* Al1 Os1 [Pm-3m], Sb_{Al}, chemical potentials bounded by the elemental phases or spontaneous vacancy formation, competing compounds not considered: optB86b-vdW on r²SCAN geometries (remark: not checked against measurements) solution energy of Sb under Os-rich conditions, relative to bulk Sb 1.17 eV, solution energy of Sb under Al-rich conditions, relative to bulk Sb 1.90 eV
* homogeneous gas-phase protolytic reaction between B(CH3)3 and CH3SH producing B(CH3)2(SCH3) and CH4: ωB97M-V//ωB97X-D3(BJ) ΔH of reaction at 298 K -87.2 kJ mol⁻¹, free enthalpy of reaction ΔrG at 100 °C and 1 bar -77.3 kJ mol⁻¹, free enthalpy of reaction ΔrG at 200 °C and 1 bar -75.0 kJ mol⁻¹, free enthalpy of reaction ΔrG at 300 °C and 1 bar -72.8 kJ mol⁻¹, free enthalpy of reaction ΔrG at 400 °C and 1 bar -70.6 kJ mol⁻¹
* interstitial oxygen near the interface between amorphous HfO2 and the underlying amorphous Al2O3, 1.7 Å into amorphous Al2O3 from interface 1, bonded to 2 Al + 1 Hf at charge +2 and to 3 Al at charge -2, EF at the VBM of amorphous HfO2, relative to O2 molecules: DFT (r2SCAN) (remark: one site in one model; the defect moves or rebonds away from this site; its depth differs with its charge; not checked against measurements) formation energy of the +1 charge state 0.37 eV
* bare Ti(0001), surface Ti atom (bonded to 10 Ti, and to 2 C, 2 O and Mo of the adsorbate; 0.1 Å below the adsorbate-free surface's top heavy atom) beside reacted Mo(CO)6 (split into C4MoO4 (on Ti), C (on Ti), O (on Ti) and CO (on Ti)), coverage 0.84 per nm²: r²SCAN+rVV10 (remark: other products may be lower) shortest Ti–Ti bond 2.72 Å, d_max(Ti–Ti) 3.78 Å, shortest Ti(surface)–C(adsorbate) bond length 2.09 Å, longest surface–adsorbate Ti–C bond 2.15 Å, shortest Ti(surface)–O(adsorbate) bond length 2.16 Å, longest surface–adsorbate Ti–O bond 2.20 Å